{"compound": "K2FeO4", "space_group": "Fd-3m", "method": "r2SCAN+U", "net magnetic moment μ [Bohr magnetons per atom]": 0.00}
{"compound": "Pb10Si6O21Cl2", "space_group": "P63/m", "method": "r2SCAN+rVV10", "net magnetic moment μ [Bohr magnetons per atom]": 0.00}
{"compound": "BiCuS2", "space_group": "Cmc21", "method": "r2SCAN+rVV10", "net magnetic moment μ [Bohr magnetons per atom]": 0.00}
{"compound": "Fe3Ni", "space_group": "P4/mmm", "method": "r²SCAN", "net magnetic moment μ [Bohr magnetons per atom]": 2.26}
{"compound": "CrRuO4", "space_group": "P2/c", "method": "r2SCAN+U", "net magnetic moment μ [Bohr magnetons per atom]": 0.00}
{"compound": "LaPt2Al", "space_group": "I41/amd", "method": "r²SCAN", "net magnetic moment μ [Bohr magnetons per atom]": 0.00}
{"compound": "TlMn2AuTe4", "space_group": "Imma", "method": "r2SCAN+rVV10", "remark": "the magnetic order is undecided", "net magnetic moment μ [Bohr magnetons per atom]": 0.53}
{"compound": "K2FeBr4", "space_group": "P-1", "method": "r2SCAN+U", "remark": "the magnetic order is undecided", "net magnetic moment μ [Bohr magnetons per atom]": 0.00}
{"compound": "Tl4Ge3Br12", "space_group": "I4/mmm", "method": "HSEsol", "net magnetic moment μ [Bohr magnetons per atom]": 0.00}
{"compound": "Na2AgP", "space_group": "Cmcm", "method": "HSEsol", "net magnetic moment μ [Bohr magnetons per atom]": 0.00}
{"compound": "LaMoZn12", "space_group": "Fm-3c", "method": "r²SCAN", "remark": "the magnetic order is undecided", "net magnetic moment μ [Bohr magnetons per atom]": 0.21}
{"compound": "MgNiGe", "space_group": "Imma", "method": "r²SCAN", "net magnetic moment μ [Bohr magnetons per atom]": 0.00}
{"compound": "Sr2FeH5", "space_group": "I4/mmm", "method": "r²SCAN", "net magnetic moment μ [Bohr magnetons per atom]": 0.00}
{"compound": "AgMo6S8 Chevrel phase", "method": "r²SCAN", "net magnetic moment μ [Bohr magnetons per atom]": 0.00}
{"compound": "Cs2PdBi2", "space_group": "Cmcm", "method": "r2SCAN+rVV10", "net magnetic moment μ [Bohr magnetons per atom]": 0.00}
{"compound": "Ba2ThO4", "space_group": "Cmce", "method": "r²SCAN", "net magnetic moment μ [Bohr magnetons per atom]": 0.00}
{"compound": "CaCdZn", "space_group": "P63/mmc", "method": "r²SCAN", "net magnetic moment μ [Bohr magnetons per atom]": 0.00}
{"compound": "Ba2Mn4GeP3", "space_group": "P4/mmm", "method": "r²SCAN", "net magnetic moment μ [Bohr magnetons per atom]": 0.00}
{"compound": "SrMnAs2", "space_group": "P4/nmm", "method": "r²SCAN", "net magnetic moment μ [Bohr magnetons per atom]": 0.00}
{"compound": "aluminum fluoride oxide", "space_group": "Pmmn", "method": "rev-vdW-DF2", "net magnetic moment μ [Bohr magnetons per atom]": 0.00}
{"compound": "Ba2SrSnN", "space_group": "R-3m", "method": "LDA", "net magnetic moment μ [Bohr magnetons per atom]": 0.00}
{"compound": "CaSnN2", "space_group": "Pna21", "method": "r²SCAN", "net magnetic moment μ [Bohr magnetons per atom]": 0.00}
{"compound": "Nb4Tl2C3", "space_group": "P-3m1", "method": "r²SCAN", "net magnetic moment μ [Bohr magnetons per atom]": 0.00}
{"compound": "Co3Ga2Ge2", "space_group": "R3m", "method": "r²SCAN", "net magnetic moment μ [Bohr magnetons per atom]": 0.00}